1. Y₂RuZn [P4/mmm, #123]: r2SCAN meta-GGA average Y Bader charge 1.50 e, average Ru Bader charge -1.85 e, average Zn Bader charge -1.16 e
2. ordered CuI₀.₅Cl₀.₅ [I4̄2d, #122]: r2SCAN meta-GGA effective mass of holes in the a–b plane 1.4 m0, hole effective mass along [001] 1.5 m0
3. Au4InSnBi2 [Imma]: r2SCAN meta-GGA Bi 6p PDOS at EF (states/eV/Bi atom) 0.69
4. SmMnSi [P4/nmm, #129]: r2SCAN meta-GGA largest sphere-integrated spin magnetic moment (4f moments omitted) 3.69 μB
5. Sc₄COS₂ [P2/m, #10]: r2SCAN meta-GGA reflectance trough wavelength 600 nm, dip reflectance 17 %
6. Ba₂OF₂ [Ibam, #72]: r2SCAN + SOC spin splitting of the valence band 0.00 meV, k-linear spin-splitting coefficient of the valence band 0.00 eV Å, conduction band spin-splitting energy 0.00 meV, conduction-band spin-splitting constant α 0.00 eV Å
7. ZrCoIrAl [F4̄3m, #216]: r2SCAN meta-GGA imaginary part of the interband dielectric function at 3 eV 16, imaginary part of the interband dielectric function at 5 eV 13
8. Sc₂Pd₄GaAl [P3̄m1, #164]: r2SCAN meta-GGA principal EFG component Vzz at the Sc site -2.37 ×10²¹ V/m², asymmetry parameter η of the Sc EFG tensor 0.00, magnitude of the Sc quadrupole coupling constant 12.6 MHz, maximum scandium nuclear quadrupole resonance (NQR) frequency 2.70 MHz, principal EFG component Vzz at the Ga site 9.76 ×10²¹ V/m², asymmetry parameter η of the Ga EFG tensor 0.00